compound & symmetry & theory & result \\
\hline
Sr₄Au & Pm3̄m & DFT (r2SCAN) & modulus of elasticity in shear 10.8 GPa; Young modulus 27.2 GPa; Poisson's ratio σ 0.27; D_calc 3.80 g/cm³; incompressibility K 19.3 GPa; Ranganathan–Ostoja-Starzewski anisotropy index 0.16 \\
Ca₂Cu₂Al & C2/c & DFT (r2SCAN) & average Bader volume of Ca 15.0 Å3; average Bader volume of Cu 25.9 Å3; average Bader volume of Al 23.5 Å3 \\